Simulation summary

NiLaN (P4<sub>2</sub>/mmc) by WC → computed band gap 0.00 eV
Mo<sub>2</sub>V<sub>3</sub> (R-3m) by DFT-r2SCAN → volume 14.1 Å³/atom
BaLi<sub>2</sub>Te<sub>2</sub> (I4/mmm) by DFT-PBEsol → elastic Debye temperature 212.6 K
GaInTiY (F-43m), in the YScInGa lattice by PBEsol+SOC → density of states within about 0.2 eV of the Fermi level 1.200 states/eV per atom, largest spin moment on one atom 0.924 μB, largest orbital moment on one atom, in size 0.050 μB
Re<sub>3</sub>N (P-6m2) by DFT-HSE06 → volume 12.0 Å³/atom
WVC (P-3m1) by PET-MAD-S 1.6 (machine-learned potential) → energy of formation -0.34 eV/atom
MoSi2-type AlAu<sub>2</sub> by EAM (force field) → lowest optical phonon at the zone centre (negative if imaginary) 95.27 cm⁻¹
InSb (indium(III) antimonide) (P2<sub>1</sub>/m) by DFT-PBEsol → electron-phonon coupling constant λ 1.298, electrons' mean free path at 300 K 4.489 nm